DFT results

At the r2SCAN+SOC level, the (001) surface of ZrPdIn2 (space group Cmcm) (film 6.9 angstroms in thickness) shows an electronic density of states near the Fermi level (within about 0.2 eV) of 0.775 states/eV per atom.

At the DFT-PBEsol level, the (100) surface of MnAlSi (space group P4/nmm) (film 9.5 angstroms in thickness) shows a magnetic moment per atom of 0.65 μB per atom.

At the DFT-r2SCAN level, ordered Mg0.5Cd0.5S0.75Te0.25 (space group P3m1) shows a lattice parameter a of 4.218 angstrom and a cell length c of 13.68 angstrom.

According to DFT-r2SCAN, the (100) surface of GaAl2N3 (space group C2/m) (film 18.5 angstroms in thickness) has a surface energy per unit area of 1.28 J/m2.

According to rVV10, a 2D form of Pd5BiSe2 (space group I4/mmm) (3-layer) has a computed energy gap of 0.00 eV.

At the r2SCAN+rVV10 level, a neutral Ni-on-In antisite in LiZrNiIn (space group F-43m) (32-atom cell, from the pure elements) shows a ΔEf of 2.77 eV.

At the DFT-PBEsol level, a neutral native Bi interstitial (Bi_i) in Y6PdBi2 (space group P31m) (27-atom host supercell, chemical potentials taken from the elemental phases) (remark: doubtful: a label or description may not fit the structure that was computed) shows a ΔEf of 0.00 eV.

At the TASK level, the (010) surface of ordered AlP0.25As0.25Sb0.5 (space group Cm) (film 10.4 angstroms in thickness) shows a VBM depth below vacuum of 5.44 eV.